DFT results

DFT (PBE) gives Ni₈In₃Bi (P6̄m2) (at 6 GPa) a lattice parameter a of 4.293 Å, a cell parameter along the c axis of 10.46 Å, a volumetric mass density of 10.17 g/cm³, a mean nearest-neighbour distance of 2.510 Å, a shortest In nearest-neighbour distance of 2.479 Å and a longest In–neighbour distance in the first coordination sphere of 2.796 Å.